DD-PBE0 on HSE06 geometries predicts that Cu on Ga's site in wurtzite GaN (space group P63mc) (charge -1, spin 1/2, about Cs symmetry, nucleus: Ga with 4 N at 1.90 to 1.96 Å, 3.17 Å from the atom with the most spin, mean of 2 alike) has a quadrupole coupling eQVzz/h of ⁶⁹Ga of -15.1 MHz and a net spin on the atom (in its Voronoi cell) of -0.001 electrons.